DFT (PBEsol) gives the band of the rock of CH3 bonded to C (the 2nd highest in wavenumber of 3 such; 2 modes per cell) at the reacting site after the step N-H* + Hf(NEtMe)4 → N-Hf(NEtMe)3* + HNEtMe on NH$_2$/NH-terminated β-Si$_3$N$_4$(0001) (6.0 NH$_2$ nm⁻², 6.0 NH nm⁻²) (slab model with a cell area of 1.5 nm²) (remark: such values missed their lab check in r2SCAN+rVV10; the product may have lower forms) a mean harmonic wavenumber weighted by IR intensity of 871 1/cm.
HSE06 on r2SCAN geometries gives an O atom (bonded to 1 In, 2 Ga and 1 Zn; to 1 In, 1 Ga and 1 Zn without the defect; 3.07 Å from the defect) at an O vacancy (charge +2; the missing O was bonded to 1 In, 1 Ga and 2 Zn; nearest metals Zn at 1.6 Å, In at 2.3 Å, Zn at 2.3 Å, Ga at 2.7 Å and In at 3.4 Å) in InGaZnO$_4$ quenched into the amorphous state at 270 K ps⁻¹ (remark: such values missed their lab check; a learned potential made the glass) a ¹⁷O C_Q of 3.51 MHz.
PBEsol on rescaled r2SCAN geometries gives a freestanding 0.64-nm-diameter nanowire oriented along the [100] direction of Rh (space group Fm$\bar{3}$m) (periodic cell containing 9 atoms) (remark: functionals differ widely on its moments) a maximum atomic magnetic moment of 0.00 μ_B.
HISS gives a Se$_{O}$ center in monoclinic HfO$_2$ (space group P2$_1$/c) (O site, CN = 3 (Hf), d$_{avg}$ = 2.08 Å, M = 1 μB (q = +3), 0 μB (q = +2)) (remark: it has rearranged away from the named sites; one charge is never the lowest (negative U); the host also self-traps holes; such barriers missed their lab check, and real ones can be far lower) a classical barrier for hole capture at charge state +2 (configuration-coordinate diagram) of 0.05 eV and a Marcus hole-capture barrier, q = +2 of 0.04 eV.
B2GP-PLYP-D3(BJ)//ωB97X-D3(BJ) predicts that the gas-phase ion-pair formation e⁻ + AsH2Ph → AsH2⁻ + Ph⁺ + e⁻ (remark: not checked against measurements) has a 0 K thermochemical threshold energy of 10.19 eV.
DFT (r2SCAN) gives an O vacancy near the interface of amorphous SiO2 on amorphous InGaZnO4 (2.2 Å into the amorphous InGaZnO4 from interface 2, at a site bonded to 1 Ga + 2 Zn) (remark: one site in one model; one charge is only metastable; the glass itself may hold the carrier; the defect moves or rebonds away from this site; not converged with the cell's size; an unsure charge correction; a lower structure may be missing; the same calculation in HSE06 missed its lab check) a trap energy E$_T$ − E$_V$ for the +2/+1 transition, with respect to the a-InGaZnO$_4$ valence band of 2.16 eV and a trap energy E$_T$ − E$_V$ for the +2/0 transition, with respect to the a-InGaZnO$_4$ valence band of 1.66 eV.
ωB97M-V/SMD//B3LYP-D4 with no outer waters gives the aqueous conversion of [VO(C2HO4)(OH)(H2O)2]⁺ (distorted octahedral, singlet, ligand bound by 2 carboxyl O, protonated at carboxyl O) to [VO(C2HO4)(OH)(H2O)3]⁺ (octahedral, singlet, ligand bound by 1 carboxyl O, protonated at carboxyl O) (balanced by liquid water; ligand, in any protonation state: oxalate) (remark: not checked against measurements) a standard Gibbs energy change (ΔG°, 25 °C) of 17.3 kJ mol⁻¹.
DFT (r2SCAN) gives a H$_{i}$ center in VSi$_2$ (space group P6$_2$22) (most favorable position, H surrounded by 2 V and 2 Si atoms) a q$_{Bader}$(H) of -0.69 e and a Bader atomic volume of hydrogen of 4.1 Å^3.